DFT results

non-crystalline In-Ga oxide of metal composition In:Ga = 2:1, O atom (bonded to 4 In; 3.07 Å from the defect) at interstitial H (charge -1; as H on metal; nearest metals In at 2.0 Å, In at 2.0 Å, Ga at 3.0 Å, Ga at 3.2 Å and In at 3.5 Å); r2SCAN (remark: not checked against measurements; a learned potential made the glass; usually not the lowest form at this charge; includes a lasting rearrangement of the glass; without the cell's charged background, about 0.2 eV higher per unit of positive charge; with the core hole its sign may differ); initial-state O 1s binding-energy shift (relative to its element's mean in the defect-free film) -0.44 eV; initial-state O 1s binding-energy shift (relative to the same atom without the defect) -0.10 eV
low-density non-crystalline InGaZnO4 (mass density 5.53 g/cm³), O atom (bonded to 1 In, 2 Ga and 1 Zn; 3.61 Å from the defect) at two interstitial H from a split H2 (charge 0; as one H on metal and a hydroxyl; the metals nearest to either H are Zn at 1.6 Å, Ga at 2.4 Å, Zn at 2.5 Å, Ga at 2.6 Å and Zn at 2.7 Å); r2SCAN (remark: not checked against measurements; a learned potential made the glass; with the core hole its sign may differ); initial-state O 1s binding-energy shift (relative to its element's mean in the defect-free film) 0.11 eV; initial-state O 1s binding-energy shift (relative to the same atom without the defect) -0.07 eV
non-crystalline Ga-Zn oxide of metal composition Ga:Zn = 5:1, O atom (bonded to 2 Ga and 1 Zn; 3.17 Å from the defect) at interstitial H (charge -1; as H on metal; nearest metals Ga at 1.6 Å, Zn at 2.2 Å, Zn at 2.8 Å, Ga at 2.9 Å and Ga at 3.0 Å); r2SCAN (remark: not checked against measurements; a learned potential made the glass; usually not the lowest form at this charge; without the cell's charged background, about 0.2 eV higher per unit of positive charge; with the core hole its sign may differ); initial-state O 1s binding-energy shift (relative to its element's mean in the defect-free film) -0.08 eV; initial-state O 1s binding-energy shift (relative to the same atom without the defect) 0.02 eV
amorphous 2:1:3 indium-gallium-zinc oxide, O atom (of a hydroxyl; neighbours In at 2.16 Å (which has 6 O), In at 2.22 Å (5 O), Zn at 2.28 Å (5 O); H at 0.964 Å; 0.96 Å from the defect) at interstitial H (charge +1; as a hydroxyl; nearest metals In at 2.7 Å, In at 2.8 Å, Zn at 2.8 Å, Zn at 2.8 Å and Ga at 3.1 Å); r2SCAN (remark: not checked against measurements; a learned potential made the glass; includes a lasting rearrangement of the glass; without the cell's charged background, about 0.2 eV higher per unit of positive charge; with the core hole its sign may differ); initial-state O 1s binding-energy shift (relative to its element's mean in the defect-free film) 0.53 eV; initial-state O 1s binding-energy shift (relative to the same atom without the defect) 0.97 eV
amorphous 1:4:1 indium-gallium-zinc oxide, O atom (bonded to 1 In, 1 Ga and 1 Zn; 2.98 Å from the defect) at an O vacancy holding one H (charge -1; as H on metal; the missing O was bonded to 1 In, 1 Ga and 1 Zn; nearest metals Ga at 1.5 Å, In at 1.8 Å, Zn at 2.3 Å, In at 3.4 Å and Ga at 3.6 Å); r2SCAN (remark: not checked against measurements; a learned potential made the glass; metals trap two of the electrons, and in HSE06 such forms are almost never as stable as charge +1; without the cell's charged background, about 0.2 eV higher per unit of positive charge; with the core hole its sign may differ); initial-state O 1s binding-energy shift (relative to its element's mean in the defect-free film) -0.34 eV; initial-state O 1s binding-energy shift (relative to the same atom without the defect) -0.12 eV
non-crystalline In-Zn oxide of metal composition In:Zn = 1:3, O atom (bonded to 2 In and 2 Zn; to 3 In and 2 Zn without the defect; 3.26 Å from the defect) at an O vacancy (charge +2; the missing O was bonded to 1 In and 3 Zn; nearest metals Zn at 2.3 Å, In at 2.3 Å, Zn at 2.6 Å, Zn at 2.7 Å and Zn at 2.7 Å); r2SCAN (remark: not checked against measurements; a learned potential made the glass; without the cell's charged background, about 0.2 eV higher per unit of positive charge; with the core hole its sign may differ); initial-state O 1s binding-energy shift (relative to its element's mean in the defect-free film) 0.05 eV; initial-state O 1s binding-energy shift (relative to the same atom without the defect) -0.10 eV
amorphous 2:3:1 indium-gallium-zinc oxide, O atom (bonded to 2 In and 1 Ga; 2.57 Å from the defect) at an O vacancy with one H 5.5 Å away (charge +1; as H on metal; the missing O was bonded to 1 In and 2 Ga; the metals nearest to the vacant site are Ga at 1.8 Å, Ga at 2.1 Å, In at 2.3 Å, Ga at 2.8 Å and Ga at 3.3 Å); r2SCAN (remark: not checked against measurements; a learned potential made the glass; without the cell's charged background, about 0.2 eV higher per unit of positive charge; with the core hole its sign may differ); initial-state O 1s binding-energy shift (relative to its element's mean in the defect-free film) -0.31 eV; initial-state O 1s binding-energy shift (relative to the same atom without the defect) 0.23 eV
non-crystalline In-Zn oxide of metal composition In:Zn = 2:1, O atom (bonded to 3 In and 1 Zn; to 2 In and 1 Zn without the defect; 2.97 Å from the defect) at an O vacancy with one H 3.1 Å away (charge -1; as H on metal; the missing O was bonded to 3 In; the metals nearest to the vacant site are In at 1.5 Å, In at 2.1 Å, In at 2.4 Å, Zn at 2.4 Å and In at 3.6 Å); r2SCAN (remark: not checked against measurements; a learned potential made the glass; it may ionize in a larger cell; metals trap two of the electrons, and in HSE06 such forms are almost never as stable as charge +1; includes a lasting rearrangement of the glass; without the cell's charged background, about 0.2 eV higher per unit of positive charge; with the core hole its sign may differ); initial-state O 1s binding-energy shift (relative to its element's mean in the defect-free film) 0.31 eV; initial-state O 1s binding-energy shift (relative to the same atom without the defect) 0.48 eV
non-crystalline In-Ga oxide of metal composition In:Ga = 1:5, O atom (bonded to 3 Ga; 2.97 Å from the defect) at interstitial H (charge +1; as a hydroxyl; nearest metals Ga at 2.3 Å, Ga at 2.5 Å, Ga at 2.6 Å, Ga at 2.7 Å and Ga at 2.9 Å); r2SCAN (remark: not checked against measurements; a learned potential made the glass; without the cell's charged background, about 0.2 eV higher per unit of positive charge; with the core hole its sign may differ); initial-state O 1s binding-energy shift (relative to its element's mean in the defect-free film) 0.37 eV; initial-state O 1s binding-energy shift (relative to the same atom without the defect) 0.23 eV
amorphous 5:1:6 indium-gallium-zinc oxide, O atom (bonded to 1 In and 3 Zn; 3.38 Å from the defect) at an O vacancy (charge +2; the missing O was bonded to 1 In and 2 Zn; nearest metals In at 2.2 Å, Zn at 2.7 Å, Zn at 2.8 Å, Zn at 2.8 Å and Zn at 3.0 Å); r2SCAN (remark: not checked against measurements; a learned potential made the glass; includes a lasting rearrangement of the glass; without the cell's charged background, about 0.2 eV higher per unit of positive charge; with the core hole its sign may differ); initial-state O 1s binding-energy shift (relative to its element's mean in the defect-free film) -0.28 eV; initial-state O 1s binding-energy shift (relative to the same atom without the defect) -0.06 eV
non-crystalline In-Zn oxide of metal composition In:Zn = 5:1, O atom (bonded to 1 In and 2 Zn; 2.88 Å from the defect) at interstitial H (charge -1; as H on metal; nearest metals Zn at 1.7 Å, In at 2.2 Å, In at 2.4 Å, Zn at 3.1 Å and In at 3.1 Å); r2SCAN (remark: not checked against measurements; a learned potential made the glass; usually not the lowest form at this charge; includes a lasting rearrangement of the glass; without the cell's charged background, about 0.2 eV higher per unit of positive charge; with the core hole its sign may differ); initial-state O 1s binding-energy shift (relative to its element's mean in the defect-free film) -0.47 eV; initial-state O 1s binding-energy shift (relative to the same atom without the defect) 0.07 eV
amorphous 3:1:2 indium-gallium-zinc oxide, O atom (bonded to 3 In; 3.02 Å from the defect) at interstitial H (charge -1; as H on metal; nearest metals In at 1.8 Å, Zn at 2.0 Å, Ga at 2.7 Å, In at 2.8 Å and Zn at 2.9 Å); r2SCAN (remark: not checked against measurements; a learned potential made the glass; usually not the lowest form at this charge; includes a lasting rearrangement of the glass; without the cell's charged background, about 0.2 eV higher per unit of positive charge; with the core hole its sign may differ); initial-state O 1s binding-energy shift (relative to its element's mean in the defect-free film) -0.15 eV; initial-state O 1s binding-energy shift (relative to the same atom without the defect) -0.15 eV
amorphous Ga-Zn oxide (Ga:Zn = 1:5), O atom (bonded to 4 Zn; 3.23 Å from the defect) at an O vacancy (charge +2; the missing O was bonded to 4 Zn; nearest metals Zn at 2.1 Å, Zn at 2.6 Å, Zn at 2.7 Å, Zn at 2.8 Å and Zn at 3.4 Å); r2SCAN (remark: not checked against measurements; a learned potential made the glass; without the cell's charged background, about 0.2 eV higher per unit of positive charge; with the core hole its sign may differ); initial-state O 1s binding-energy shift (relative to its element's mean in the defect-free film) -0.05 eV; initial-state O 1s binding-energy shift (relative to the same atom without the defect) 0.12 eV
non-crystalline Ga-Zn oxide of metal composition Ga:Zn = 2:1, O atom (bonded to 2 Ga and 1 Zn; 2.48 Å from the defect) at interstitial H (charge -1; as a hydroxyl; nearest metals Ga at 2.5 Å, Zn at 2.6 Å, Ga at 2.7 Å, Zn at 2.7 Å and Zn at 2.9 Å); r2SCAN (remark: not checked against measurements; a learned potential made the glass; metals trap two of the electrons; includes a lasting rearrangement of the glass; without the cell's charged background, about 0.2 eV higher per unit of positive charge; with the core hole its sign may differ); initial-state O 1s binding-energy shift (relative to its element's mean in the defect-free film) -0.64 eV; initial-state O 1s binding-energy shift (relative to the same atom without the defect) -0.49 eV
amorphous In-Ga-Zn oxide (In:Ga:Zn = 3:1:1), O atom (bonded to 1 In, 1 Ga and 1 Zn; 3.24 Å from the defect) at an O vacancy with one H 3.9 Å away (charge -1; as H on metal; the missing O was bonded to 2 In and 1 Zn; the metals nearest to the vacant site are Ga at 1.1 Å, Zn at 1.8 Å, Zn at 2.0 Å, In at 3.3 Å and Zn at 3.4 Å); r2SCAN (remark: not checked against measurements; a learned potential made the glass; it may ionize in a larger cell; metals trap two of the electrons, and in HSE06 such forms are almost never as stable as charge +1; without the cell's charged background, about 0.2 eV higher per unit of positive charge; with the core hole its sign may differ); initial-state O 1s binding-energy shift (relative to its element's mean in the defect-free film) -0.09 eV; initial-state O 1s binding-energy shift (relative to the same atom without the defect) 0.01 eV
non-crystalline Ga-Zn oxide of metal composition Ga:Zn = 1:1, O atom (bonded to 2 Ga and 2 Zn; to 2 Ga and 1 Zn without the defect; 1.59 Å from the defect) at an O vacancy (charge +2; the missing O was bonded to 3 Ga; nearest metals Ga at 1.8 Å, Ga at 1.8 Å, Ga at 2.3 Å, Zn at 3.3 Å and Zn at 3.4 Å); r2SCAN (remark: not checked against measurements; a learned potential made the glass; includes a lasting rearrangement of the glass; without the cell's charged background, about 0.2 eV higher per unit of positive charge; with the core hole its sign may differ); initial-state O 1s binding-energy shift (relative to its element's mean in the defect-free film) 0.84 eV; initial-state O 1s binding-energy shift (relative to the same atom without the defect) 0.66 eV
non-crystalline In-Zn oxide of metal composition In:Zn = 1:1, O atom (bonded to 3 In and 1 Zn; 3.41 Å from the defect) at interstitial H (charge -1; as H on metal; nearest metals Zn at 1.6 Å, In at 2.0 Å, Zn at 2.4 Å, Zn at 2.7 Å and Zn at 3.1 Å); r2SCAN (remark: not checked against measurements; a learned potential made the glass; usually not the lowest form at this charge; includes a lasting rearrangement of the glass; without the cell's charged background, about 0.2 eV higher per unit of positive charge; with the core hole its sign may differ); initial-state O 1s binding-energy shift (relative to its element's mean in the defect-free film) 0.00 eV; initial-state O 1s binding-energy shift (relative to the same atom without the defect) -0.45 eV
amorphous In-Ga-Zn oxide (In:Ga:Zn = 1:1:2), O atom (bonded to 3 In; 3.89 Å from the defect) at interstitial H (charge +1; as a hydroxyl; nearest metals Zn at 2.3 Å, Zn at 2.4 Å, Ga at 2.8 Å, Zn at 3.1 Å and Ga at 3.2 Å); r2SCAN (remark: not checked against measurements; a learned potential made the glass; without the cell's charged background, about 0.2 eV higher per unit of positive charge; with the core hole its sign may differ); initial-state O 1s binding-energy shift (relative to its element's mean in the defect-free film) -0.17 eV; initial-state O 1s binding-energy shift (relative to the same atom without the defect) -0.06 eV
amorphous 4:1:1 indium-gallium-zinc oxide, O atom (bonded to 3 In; 3.38 Å from the defect) at an O vacancy (charge 0; the missing O was bonded to 3 In; nearest metals In at 1.5 Å, In at 2.3 Å, In at 2.8 Å, In at 3.8 Å and In at 3.9 Å); r2SCAN (remark: not checked against measurements; a learned potential made the glass; includes a lasting rearrangement of the glass; with the core hole its sign may differ); initial-state O 1s binding-energy shift (relative to its element's mean in the defect-free film) -0.66 eV; initial-state O 1s binding-energy shift (relative to the same atom without the defect) -0.10 eV
amorphous 3:2:1 indium-gallium-zinc oxide, O atom (bonded to 1 In and 2 Ga; 3.97 Å from the defect) at interstitial H (charge +1; as a hydroxyl; nearest metals Ga at 2.5 Å, In at 2.7 Å, Zn at 2.8 Å, Ga at 3.1 Å and In at 3.1 Å); r2SCAN (remark: not checked against measurements; a learned potential made the glass; includes a lasting rearrangement of the glass; without the cell's charged background, about 0.2 eV higher per unit of positive charge; with the core hole its sign may differ); initial-state O 1s binding-energy shift (relative to its element's mean in the defect-free film) 0.17 eV; initial-state O 1s binding-energy shift (relative to the same atom without the defect) 0.21 eV
amorphous In-Ga-Zn oxide (In:Ga:Zn = 1:2:1), O atom (bonded to 3 In; 3.01 Å from the defect) at interstitial H (charge +1; as a hydroxyl; nearest metals Zn at 2.4 Å, Ga at 2.4 Å, In at 2.6 Å, In at 2.6 Å and In at 2.7 Å); r2SCAN (remark: not checked against measurements; a learned potential made the glass; without the cell's charged background, about 0.2 eV higher per unit of positive charge; with the core hole its sign may differ); initial-state O 1s binding-energy shift (relative to its element's mean in the defect-free film) -0.28 eV; initial-state O 1s binding-energy shift (relative to the same atom without the defect) 0.30 eV
non-crystalline In-Ga oxide of metal composition In:Ga = 1:1, O atom (bonded to 1 In and 2 Ga; 3.84 Å from the defect) at an O vacancy holding one H (charge -1; as H on metal; the missing O was bonded to 2 In and 1 Ga; nearest metals Ga at 1.9 Å, In at 2.3 Å, In at 2.5 Å, In at 3.6 Å and Ga at 3.7 Å); r2SCAN (remark: not checked against measurements; a learned potential made the glass; it may ionize in a larger cell; metals trap two of the electrons, and in HSE06 such forms are almost never as stable as charge +1; without the cell's charged background, about 0.2 eV higher per unit of positive charge; with the core hole its sign may differ); initial-state O 1s binding-energy shift (relative to its element's mean in the defect-free film) -0.43 eV; initial-state O 1s binding-energy shift (relative to the same atom without the defect) -0.38 eV
amorphous 5:1:3 indium-gallium-zinc oxide, O atom (bonded to 3 In and 1 Zn; 3.17 Å from the defect) at interstitial H (charge -1; as a hydroxyl; nearest metals Zn at 2.6 Å, In at 2.6 Å, Ga at 2.6 Å, Zn at 2.6 Å and Ga at 2.7 Å); r2SCAN (remark: not checked against measurements; a learned potential made the glass; it may ionize in a larger cell; metals trap two of the electrons, and in HSE06 such forms are almost never as stable as charge +1; includes a lasting rearrangement of the glass; without the cell's charged background, about 0.2 eV higher per unit of positive charge; with the core hole its sign may differ); initial-state O 1s binding-energy shift (relative to its element's mean in the defect-free film) 0.28 eV; initial-state O 1s binding-energy shift (relative to the same atom without the defect) 0.10 eV
amorphous 1:3:2 indium-gallium-zinc oxide, O atom (bonded to 1 Ga and 4 Zn; to 4 Zn without the defect; 2.89 Å from the defect) at interstitial H (charge -1; as H on metal; nearest metals In at 1.9 Å, Ga at 1.9 Å, Zn at 2.0 Å, Ga at 3.1 Å and Ga at 3.3 Å); r2SCAN (remark: not checked against measurements; a learned potential made the glass; usually not the lowest form at this charge; without the cell's charged background, about 0.2 eV higher per unit of positive charge; with the core hole its sign may differ); initial-state O 1s binding-energy shift (relative to its element's mean in the defect-free film) -0.53 eV; initial-state O 1s binding-energy shift (relative to the same atom without the defect) 0.14 eV